Computed values

Formula, Symmetry, Theory, Remark, Net magnetic moment [μB per atom], lab value
LaIrSi, "I41md, no. 109", r2SCAN meta-GGA, -, 0.00, -
calcite-type scandium borate, "R-3c, no. 167", HSE06 hybrid DFT, -, 0.00, -
CsAlTe2, "C2/c, no. 15", HSEsol, -, 0.00, -
Ta3TeI7, P3m1, vdW-DF-cx, -, 0.00, -
Hf5Ir3C, "P63/mcm, no. 193", r2SCAN meta-GGA, -, 0.00, -
Zr4CdTl, "I41/amd, no. 141", r2SCAN+rVV10, -, 0.00, -
Hf3S, I-4, r2SCAN+rVV10, -, 0.00, -
KB2AsO6, "Cc, no. 9", r2SCAN meta-GGA, -, 0.00, -
Ni3Zn2Al, "P-3m1, no. 164", DFT (PBE), -, 0.00, -
Sr2Br3, P63mc, r2SCAN meta-GGA, -, 0.00, -
Li7N2Cl, R-3m, r2SCAN meta-GGA, -, 0.00, -
TiTaCo4Al2, "R-3m, no. 166", r2SCAN meta-GGA, -, 0.38, -
HgTcF6, P4/m, r2SCAN meta-GGA, -, 0.00, -
gamma-magnesium hydride, -, r2SCANh, -, 0.00, -
MoSeI, "F-43m, no. 216", r2SCAN+D4, -, 0.00, -
NdNbO4, C2/c, r2SCAN meta-GGA, 4f moments left out, 0.00, -
Cs2Mn3S4, "Ibam, no. 72", r2SCAN meta-GGA, -, 0.00, -
CrB-type YCo, -, DFT (PBE), -, 0.00, "YCo (amorphous): saturation moment per atom = 0.3 μB (film, 4.2 K)"
Ra2SI2, "P-3m1, no. 164", r2SCAN meta-GGA, -, 0.00, -
PO2Br, "Cc, no. 9", r2SCAN+rVV10, -, 0.00, -
MgZn3S4, P-43m, r2SCANh, -, 0.00, -
Ni4AlO8, "P-1, no. 2", r2SCAN+U, -, 0.23, -
HfVAs, "P4/nmm, no. 129", r2SCAN meta-GGA, -, 0.00, -
Ba2TiMoO6, "P4/mmm, no. 123", r2SCAN meta-GGA, -, 0.00, -
Na2CdGe2S6, "Cc, no. 9", r2SCANh, -, 0.00, -
BaGeH3, "C2/m, no. 12", HSE06 hybrid DFT, -, 0.00, -
CaY2Ni2Si4, I41/amd, r2SCAN meta-GGA, -, 0.00, -
K2CuMoF6, "P21/c, no. 14", r2SCAN+U, the magnetic order is undecided, 0.30, -
Li2FeO3, "Cc, no. 9", HSE06 hybrid DFT, -, 0.00, -
RbCl3, "P6222, no. 180", r2SCAN meta-GGA, -, 0.00, -
CoSbTe, "P21/c, no. 14", r2SCAN+rVV10, -, 0.00, -
Ba2ZrO3(O2), "Cm, no. 8", HSE06 hybrid DFT, -, 0.00, -